DFT results

Hf8Zr4AlGa3 [Fmm2] by PET-OMat-S (machine-learned potential) (remark: doubtful: the cell and its end members may not have kept one structure) -> energy of mixing from Hf2ZrAl and Hf2ZrGa in the Pmm2 structure 1.021 meV/atom